{"compound": "rock-salt lead(II) selenide", "space_group": "Fm-3m", "method": "optB86b-vdW", "remark": "without LO-TO splitting", "highest zone-center phonon frequency [cm⁻¹]": 50, "measured": "zone-centre TO phonon 44 cm⁻¹ (300 K)"}